ordered Ta0.5Nb0.5P (No. 44) by DFT (PBE) -> volume 15.9 Å³/atom